Computed values

* FeMn₃Zn₄ [P4/mmm], +3% biaxial strain in the (001) plane: LAK net magnetization 1.63 Bohr magnetons per atom